First-principles data

[DFT-PBEsol] USiS (P4/nmm, #129), ε_biax = +2.4% in the (001) plane, all other strains zero: average distance from each atom to its closest neighbor = 2.708 Å, d_min(S–first shell) = 2.719 Å, largest S–ligand distance in the first coordination shell = 2.753 Å
[DFT-r2SCAN] MoHf4Si3 (I4/mcm, #140), ε_biax = +1.6% in the (110) plane, all other strains zero: average distance from each atom to its closest neighbor = 2.685 Å, d_min(Hf–first shell) = 2.736 Å, largest Hf–ligand distance in the first coordination shell = 3.432 Å
[DFT-r2SCAN] HfPdSb (P-62m), +1% biaxial strain in the (0001) plane, other dimensions held: average distance from each atom to its closest neighbor = 2.740 Å, d_min(Sb–first shell) = 2.640 Å, largest Sb–ligand distance in the first coordination shell = 2.973 Å
[DFT-r2SCAN] Ga2Ag2Y (I4/mmm, #139), cell parameters taken from YAg2Al2: average distance from each atom to its closest neighbor = 2.725 Å, average nearest-neighbor distance at the 8-coordinate Ga site = 2.780 Å
[DFT-r2SCAN] La2Mo2C3 (C2/m), +3% biaxial strain in the (100) plane, other dimensions held: average distance from each atom to its closest neighbor = 2.247 Å, d_min(La–first shell) = 2.613 Å, largest La–ligand distance in the first coordination shell = 2.860 Å
[DFT-PBEsol] CeLi3Sb2 (P-3m1, #164), applied [11-20]–[1-100] shear of +2.4%: average distance from each atom to its closest neighbor = 2.794 Å, d_min(Li–first shell) = 2.696 Å, largest Li–ligand distance in the first coordination shell = 3.196 Å
[DFT-r2SCAN] cubic TiBaO3, ε_biax = -2.4% in the (001) plane, all other strains zero: average distance from each atom to its closest neighbor = 2.122 Å, d_min(O–first shell) = 1.951 Å, largest O–ligand distance in the first coordination shell = 1.999 Å
[DFT-r2SCAN] InIr4Sr2Ge3 (P-4m2, #115), cell parameters taken from Ca2Ir4InGe3: average distance from each atom to its closest neighbor = 2.639 Å, average nearest-neighbor distance at the 16-coordinate Sr site = 3.298 Å
[DFT-PBEsol] NbTiCr2N4 (Cm, #8) (remark: doubtful: the cell's symmetry or starting geometry may have kept it from a lower structure): average distance from each atom to its closest neighbor = 2.050 Å
[r²SCAN+rVV10] ReSnS4 (P2/m, #10), cell parameters taken from SnReSe4: average distance from each atom to its closest neighbor = 2.488 Å, average nearest-neighbor distance at the 3-coordinate S site = 2.554 Å
[DFT-r2SCAN] ordered HgSe0.75Te0.25 (R3m, #160), ε_biax = +2% in the (0001) plane, all other strains zero: average distance from each atom to its closest neighbor = 2.725 Å, d_min(Hg–first shell) = 2.690 Å, largest Hg–ligand distance in the first coordination shell = 2.871 Å
[DFT-PBEsol] MoMn (P4/nmm, #129), cell parameters taken from MnCr: average distance from each atom to its closest neighbor = 2.358 Å, average nearest-neighbor distance at the 14-coordinate Mo site = 2.604 Å
[DFT-PBEsol] AlCo2Mn (Fm-3m, #225), ε_biax = +1.5% in the (001) plane, all other strains zero: average distance from each atom to its closest neighbor = 2.460 Å, d_min(Al–first shell) = 2.460 Å, largest Al–ligand distance in the first coordination shell = 2.460 Å
[DFT-r2SCAN] PbGaMo4C2 (P-6m2, #187), cell parameters taken from Mo4GaGeC2: average distance from each atom to its closest neighbor = 2.260 Å, average nearest-neighbor distance at the 6-coordinate Pb site = 2.909 Å
[DFT-r2SCAN] VMo2Si2 (P4/mbm, #127), cell parameters taken from Ti2VSi2: average distance from each atom to its closest neighbor = 2.493 Å, average nearest-neighbor distance at the 6-coordinate Mo site = 2.579 Å
[DFT-HSE06] TlAgRb2F6 (C2/m, #12), +2% strain along [100], no Poisson relaxation: average distance from each atom to its closest neighbor = 2.339 Å, d_min(F–first shell) = 2.173 Å, largest F–ligand distance in the first coordination shell = 2.509 Å